DFT results

Q: What does r²SCAN give for the phosphorus-titanium pair (P_{Si}–Ti_{Hf}) in HfSiO₄ (space group I4₁/amd) (charge-state-specific ground-state geometry) (remark: the supercell may bias an open shell's anisotropy; not checked against measurements)?
A: The slope of the formation energy with tensile biaxial strain in the (001) plane (charge 0) is 20 meV/%, the slope of the formation energy with tensile strain under uniaxial stress along [100] (charge 0, minimum over orientations) is 8 meV/% and the slope of the formation energy with tensile strain under uniaxial stress along [100] (charge 0, maximum over orientations) is 11 meV/%.

Task: estimate the rev-vdW-DF2 result for the band of the antisymmetric Si-N stretch of NH2 bonded to two Si (one mode per cell) at the reacting site before the step N-MoF5* + NH3 → N-MoF4(NH2)* + HF (earlier: MoF6 binds at N-H and loses F as HF; one surface proton had also moved) on β-Si₃N₄(0001) functionalized with NH₂ at 6.0/nm² and NH at 6.0/nm² (1.5 nm² surface cell) (remark: not checked against measurements; less sure, as it couples to atoms that were held).
Answer: infrared intensity (per cell, field normal to the surface) 2.9 km/mol

Q: What does LAK on r2SCAN geometries give for an O atom (bonded to 3 In, 1 Ga and 1 Zn; to 2 In and 1 Ga without the defect; 3.88 Å from the defect) at an O vacancy (charge +2; the missing O was bonded to 3 In and 1 Zn; nearest metals In at 2.1 Å, In at 2.4 Å, In at 2.7 Å, Zn at 2.8 Å and Zn at 3.4 Å) in amorphous In-Ga-Zn-O (In:Ga:Zn = 2:1:3) (remark: such values missed their lab check; a learned potential made the glass; includes a lasting rearrangement of the glass)?
A: The quadrupole coupling C_Q of ¹⁷O is -1.93 MHz.

Task: estimate the HSE06 result for Y on Al's site next to Zn on Al's site in wurtzite AlN (space group P63mc) (charge +1, spin 1, about C1 symmetry, nucleus: Al with 4 N at 1.87 to 1.91 Å, 4.61 Å from the atom with the most spin) (remark: the isotropic part lacks core polarization).
Answer: principal ²⁷Al hyperfine value (smallest in size) -11.2 MHz, principal ²⁷Al hyperfine value (middle in size) -12.7 MHz and principal ²⁷Al hyperfine value (largest in size) -13.0 MHz

Task: estimate the PBEsol on HSE06 geometries result for Al on Si's site next to F on C's site in 4H-SiC (space group P63mc) (4H polytype, charge +1, spin 1/2, on the hexagonal site of Si and the quasi-cubic site of C, about Cs symmetry, nucleus: F with 1 Si at 1.77 Å and 1 Al at 1.95 Å, part of the defect, 2.48 Å from the atom with the most spin) (remark: this charge is never the stable one).
Answer: net spin on the atom (in its Voronoi cell) 0.113 electrons

Task: estimate the HSE06+D3(BJ)//r2SCAN+rVV10 result for Si(100)-(2×1), with one OH and one H on each dimer, and every OH on the same side of the row (remark: a thin slab's edges, which may be those of its other face).
Answer: valence band maximum relative to the vacuum level -5.15 eV and conduction band minimum relative to the vacuum level -3.41 eV

Task: estimate the HSE06 ΔSCF on r2SCAN geometries result for an In atom (with a share of the trapped electrons; neighbours O at 2.11, 2.17 and 2.20 Å; nearest metal In at 2.98 Å; 2.42 Å from the defect) at interstitial H (charge -1; as a hydroxyl; nearest metals Zn at 2.2 Å, In at 2.4 Å, In at 2.6 Å, In at 2.8 Å and Ga at 3.3 Å) in amorphous In-Ga-Zn-O (In:Ga:Zn = 2:3:1) (remark: not checked against measurements; a learned potential made the glass; metals trap two of the electrons, and in HSE06 such forms are almost never as stable as charge +1; without the cell's charged background, about 0.2 eV higher per unit of positive charge).
Answer: core-level In 3d binding-energy shift (relative to its element's mean in the defect-free film) -0.28 eV

Task: estimate the PBEsol on HSE06 geometries result for an osmium-for-titanium substitution in rutile TiO₂ (charge +3, spin 1/2, about D2h symmetry, nucleus: Os with 6 O at 1.84 to 1.88 Å, part of the defect and with the most spin).
Answer: net spin on the atom (in its Voronoi cell) 0.583 electrons